First-principles data

Task: estimate the r2SCAN on HSE06 geometries result for F on O's site next to La on Hf's site in monoclinic HfO2 [P21/c] (charge +1, spin 1/2, on the O site with 3 Hf at a mean 2.08 Å, about C1 symmetry, nucleus: Hf with 7 O at 2.01 to 2.32 Å, 2.11 Å from the atom with the most spin) (remark: the isotropic part lacks core polarization).
Answer: isotropic hyperfine coupling constant of ¹⁷⁷Hf -20.3 MHz and dipolar ¹⁷⁷Hf hyperfine coupling constant T (A∥ = a_iso + 2T) 1.25 MHz